DFT results

YLaAl2O6 in P-3m1 by DFT (LDA) → hole effective mass (harmonic mean over directions) 1.683 m_e
strontium germanate in No. 155, under an applied pressure of 20 GPa by DFT-PBEsol → hole effective mass (harmonic mean over directions) 2.050 m_e
K2Ag2SeTe in P4mm by WC → hole effective mass (harmonic mean over directions) 0.281 m_e
ScSi2TaO8 in No. 119 by LAK → hole effective mass (harmonic mean over directions) 2.463 m_e
ScGe2SbTe5 in P3m1, -1.5% biaxial strain in the (0001) plane by DFT (LDA) → hole effective mass (harmonic mean over directions) 0.143 m_e
aluminum selenide in No. 9 by DFT-r2SCAN → hole effective mass (harmonic mean over directions) 1.084 m_e
SiGe5N8 in No. 6, biaxial ε_∥ = +2%, (001) plane by DFT-PBE (remark: doubtful) → hole effective mass (harmonic mean over directions) 1.425 m_e, strain energy 9.932 meV/atom
Na5Cl4Br in I4/mmm by DFT-PBE (remark: doubtful) → hole effective mass (harmonic mean over directions) 1.633 m_e